Q: What does ωB97X-D3(BJ) give for gaseous IrF⁻ (quartet, anion of: iridium monofluoride)?
A: The Hirshfeld partial charge on iridium is -0.58 e, the Hirshfeld partial charge on fluorine is -0.42 e, the Hirshfeld spin population on the Ir atom is 2.82 and the Hirshfeld spin population on the F atom is 0.18.

Q: What does ωB97X-D3(BJ) give for gaseous Ir(C4H6) (name: (butadiene)iridium)?
A: The Hirshfeld partial charge on iridium is 0.06 e, the Hirshfeld charge on the butadiene ligand is -0.05 e, the Hirshfeld spin population on the Ir atom is 0.84 and the Hirshfeld spin population on the butadiene ligand is 0.16.

Task: estimate the ωB97X-D3(BJ) result for gaseous Ir(NH2)3⁻ (doublet, anion of: triamidoiridium).
Answer: Hirshfeld partial charge on iridium -0.09 e, minimum Hirshfeld fragment charge q(NH₂) of one amido ligand -0.31 e, highest Hirshfeld charge on an NH2 ligand -0.29 e, Hirshfeld spin population on the Ir atom 0.74, lowest integrated Hirshfeld spin density on an amido (NH2) ligand 0.04 and highest net Hirshfeld spin carried by any one amido (NH2) ligand 0.11

Task: estimate the ωB97X-D3(BJ) result for gaseous Ir(acac)(C2H4)⁻ (doublet, anion of: (acetylacetonato)(ethylene)iridium).
Answer: Hirshfeld partial charge on iridium -0.02 e, net Hirshfeld charge on the acetylacetonato ligand -0.52 e, total Hirshfeld charge of the C2H4 fragment -0.46 e, Hirshfeld spin population on the Ir atom 0.97, Hirshfeld spin population on the acetylacetonato ligand 0.03 and Hirshfeld spin population on the ethylene ligand 0.00

Task: estimate the ωB97X-D3(BJ) result for gaseous IrCp(C2Me2) (name: (2-butyne)(cyclopentadienyl)iridium).
Answer: Hirshfeld partial charge on iridium 0.07 e, net Hirshfeld charge on the C₅H₅ ligand 0.00 e and Hirshfeld charge on the 2-butyne ligand -0.07 e

Q: What does ωB97X-D3(BJ) give for gaseous IrCp(CO)(NCMe)⁺ (doublet, cation of: (acetonitrile)(carbonyl)(cyclopentadienyl)iridium)?
A: The Hirshfeld partial charge on iridium is 0.21 e, the net Hirshfeld charge on the C₅H₅ ligand is 0.36 e, the Hirshfeld partial charge on the carbonyl (CO) ligand is 0.10 e, the Hirshfeld charge on the acetonitrile ligand is 0.33 e, the Hirshfeld spin population on the Ir atom is 0.54 and the sum of Hirshfeld atomic spin populations over the Cp ligand is 0.28.

Task: estimate the ωB97X-D3(BJ) result for gaseous Ir(MeCp)(chd) (name: (1,3-cyclohexadiene)(methylcyclopentadienyl)iridium).
Answer: Hirshfeld partial charge on iridium 0.15 e, net Hirshfeld charge on the C₅H₄Me ligand -0.01 e and Hirshfeld charge on the 1,3-cyclohexadiene ligand -0.14 e

Q: What does ωB97X-D3(BJ) give for gaseous IrH(chd)⁺ (doublet, cation of: (1,3-cyclohexadiene)hydridoiridium)?
A: The Hirshfeld partial charge on iridium is 0.45 e, the Hirshfeld (stockholder) charge of the terminal H directly attached to the central Ir is -0.01 e, the Hirshfeld charge on the 1,3-cyclohexadiene ligand is 0.56 e, the Hirshfeld spin population on the Ir atom is 0.78, the Hirshfeld spin density on the terminal H of the central Ir atom is 0.10 and the Hirshfeld spin population on the 1,3-cyclohexadiene ligand is 0.12.

Q: What does ωB97X-D3(BJ) give for gaseous IrHF3⁻ (triplet, anion of: trifluorohydridoiridium)?
A: The Hirshfeld partial charge on iridium is 0.13 e, the Hirshfeld partial charge on hydrogen is -0.12 e, the lowest F Hirshfeld atomic charge is -0.44 e, the most positive stockholder (Hirshfeld) charge of any F atom is -0.28 e, the Hirshfeld spin population on the Ir atom is 1.62 and the Hirshfeld spin population on the H atom is 0.00.

Q: What does ωB97X-D3(BJ) give for gaseous IrMeCl2 (name: dichloro(methyl)iridium)?
A: The Hirshfeld partial charge on iridium is 0.26 e, the Hirshfeld (stockholder) charge of the coordinated methyl group is 0.01 e, the Hirshfeld charge on each Cl atom is -0.14 e, the Hirshfeld spin population on the Ir atom is 1.49, the sum of Hirshfeld atomic spin populations over the methyl ligand is 0.02 and the Hirshfeld spin population per Cl atom is 0.25.

Task: estimate the ωB97X-D3(BJ) result for gaseous Ir(SiH3)(CO) (name: carbonyl(silyl)iridium).
Answer: Hirshfeld partial charge on iridium 0.06 e, net charge on the silyl ligand from Hirshfeld analysis -0.02 e and Hirshfeld partial charge on the carbonyl (CO) ligand -0.04 e

Q: What does ωB97X-D3(BJ) give for gaseous Ir(acac)(cod)⁺ (doublet, cation of: (acetylacetonato)(1,5-cyclooctadiene)iridium)?
A: The Hirshfeld partial charge on iridium is 0.47 e, the net Hirshfeld charge on the acetylacetonato ligand is 0.08 e, the Hirshfeld charge on the 1,5-cyclooctadiene ligand is 0.45 e, the Hirshfeld spin population on the Ir atom is 0.91, the Hirshfeld spin population on the acetylacetonato ligand is 0.04 and the Hirshfeld spin population on the 1,5-cyclooctadiene ligand is 0.04.

Q: What does ωB97X-D3(BJ) give for gaseous IrO3⁺ (singlet, cation of: iridium trioxide)?
A: The Hirshfeld partial charge on iridium is 1.03 e and the Hirshfeld charge on each O atom is -0.01 e.

Q: What does ωB97X-D3(BJ) give for gaseous Ir(EtCp)2 (name: bis(ethylcyclopentadienyl)iridium)?
A: The Hirshfeld partial charge on iridium is 0.12 e, the Hirshfeld charge on each ethylcyclopentadienyl ligand is -0.06 e, the Hirshfeld spin population on the Ir atom is 0.58, the lowest Hirshfeld spin population on one ethylcyclopentadienyl ligand is 0.20 and the highest Hirshfeld spin population on one ethylcyclopentadienyl ligand is 0.22.

Task: estimate the ωB97X-D3(BJ) result for gaseous IrCp(NCMe)⁺ (doublet, cation of: (acetonitrile)(cyclopentadienyl)iridium).
Answer: Hirshfeld partial charge on iridium 0.31 e, net Hirshfeld charge on the C₅H₅ ligand 0.37 e, Hirshfeld charge on the acetonitrile ligand 0.32 e, Hirshfeld spin population on the Ir atom 0.66, sum of Hirshfeld atomic spin populations over the Cp ligand 0.25 and Hirshfeld spin population on the acetonitrile ligand 0.09

Task: estimate the ωB97X-D3(BJ) result for gaseous IrO2F2 (name: difluorodioxoiridium).
Answer: Hirshfeld partial charge on iridium 0.79 e, lowest O Hirshfeld atomic charge -0.20 e, most positive stockholder (Hirshfeld) charge of any O atom -0.19 e, Hirshfeld charge on each F atom -0.20 e, Hirshfeld spin population on the Ir atom 0.35 and minimum Hirshfeld spin population on any O atom 0.30